Simulation summary

Compound & Symmetry & Method & Result \\
\hline
Ag$_2$Ni$_2$TeO$_6$ & C2/m, monoclinic & AM05+U & magnetization M 0.4 μ_B/atom \\
Ta2V2HfCr7Mo4 & I-42m & SevenNet-l3i5 (machine-learned potential) & formation energy 0.0 eV atom⁻¹ \\